Ti4IrNi3 intermetallic (space group #166), +0.8% biaxial strain in the (0001) plane | LDA | density of states N(E) averaged over approximately EF ± 0.2 eV 1.319 states/eV per atom